DFT results

[r2SCAN] ZnO (P63mc) with F on 2.78% of the O sites (1.2×10²¹ cm⁻³), periodic array of neutral dopants, at the undoped r2SCAN lattice (remark: not checked against measurements): average linear lattice expansion if the cell were free to relax = 0.272 %, eigenstrain along the c axis = 0.336 %, basal-plane strain upon cell relaxation = 0.239 %, dopant lattice expansion coefficient β = (Δa/a)/N = 2.31 Å^3, calculated band gap change due to dopant-induced lattice strain alone = -0.013 eV
[HSE06] baddeleyite-type HfO2, As incorporated on the Hf sublattice, charge -2, spin 1/2, about C1 symmetry, nucleus: O with 3 Hf at 2.04 to 2.14 Å, 3.31 Å from the atom with the most spin (remark: this charge is never the stable one): integrated p spin density inside the atomic PAW sphere = 0.013 electrons
[rev-vdW-DF2] SiI* ⟶ I* + Si* dissociation on the Si-terminated (111) facet of CoSi2: Si-I separation at the saddle point for the dissociating bond = 3.38 Å, magnitude of the TS imaginary frequency with the slab atoms held fixed = 103 cm^-1, net Bader charge of the adsorbate at the transition state = -0.12 e, zero-point vibrational energy correction to the forward reaction barrier = -0.02 eV
[r2SCAN] underdense amorphous InGaZnO4 of density 5.53 g/cm³, 14 O atoms (those within 4 Å of the defect) at an O vacancy holding one H (charge -1; as H on metal; the missing O was bonded to 1 Ga and 3 Zn; nearest metals Zn at 2.0 Å, Ga at 2.2 Å, Zn at 2.5 Å, Zn at 2.5 Å and Zn at 2.7 Å) (remark: not checked against measurements; a learned potential made the glass; it may ionize in a larger cell; metals trap two of the electrons, and in HSE06 such forms are almost never as stable as charge +1; without the cell's charged background, about 0.2 eV higher per unit of positive charge): average initial-state O 1s BE shift vs. the same atoms in the defect-free cell = 0.05 eV
[r2SCAN] cubic ZrC in Fm-3m, #225, cleavage along the (111) plane, split across an interplanar gap of 1.36 Å, exposing zirconium on one face and carbon on the opposite face (remark: not checked against measurements; may depend on the slab's thickness; r2SCAN probably overstates the clean faces' magnetism): relaxed cleavage energy (sum over both faces, 1×1 cell) = 8.72 J/m^2
[HSE06+D3(BJ)//r2SCAN+rVV10] 6-atom Pt cluster on CH3-covered Si(111) with full coverage of one CH3 on each top-layer Si atom, lowest-energy structure found, unreacted with the surface (remark: the same calculation in r2SCAN+rVV10 missed its lab check; a larger cell may hold a lower, longer shape; includes a reaction with the surface; rests on an intact structure that is metastable against reacting with the surface): binding energy per atom relative to isolated adatoms (positive = bound) = -0.63 eV
[LDA on r2SCAN+rVV10 geometries] V_O at the 180° (100) domain wall in orthorhombic Pca2_1 Hf0.5Zr0.5O2, with the tetragonal pattern reversed and the polar layers in register, cations ordered in planes that alternate along c, charge +2, defect at (0.25, 0.75, 0.25) of the non-polar parent's cell, 3-fold O site, one defect per 51 Å² of wall (remark: not checked against measurements; uncorrected for its images' field, which can attract the wall): defect energy offset between the two domains, magnitude = 0.009 eV
[transition-state theory on HSE06-D3(BJ)//r2SCAN+rVV10] non-crystalline Al2O3 with 7.2 surface OH groups per square nanometer, MoO2Cl2 adsorbed on a full inhibitor layer of (diethylamino)trimethylsilane (bound by SiMe3(NEt2) + H* → SiC3H9* + C4H11N; 2.7 per nm²), less one molecule per cell,, lateral cell area 1.11 nm², under 10 Pa of gas (remark: not checked against measurements; one patch of a glass that a learned potential made; the slab has a lower form; with estimated vibrations): lg θ_eq for molecular adsorption at 400 °C, with no reactions considered = -4.3